DFT results

Compound  Case  Method  Remark  Fermi-contact hyperfine coupling a for silicon-29 [MHz]  ²⁹Si anisotropic hyperfine parameter b (with A∥ = a + 2b) [MHz]
elemental silicon-I  point defect Y_i, charge +2, spin 1/2, about C3v symmetry, nucleus: Si with 4 Si at 2.31 to 2.35 Å, 4.86 Å from the atom with the most spin  PBEsol on HSE06 geometries  the isotropic part lacks core polarization  -12.7  -0.11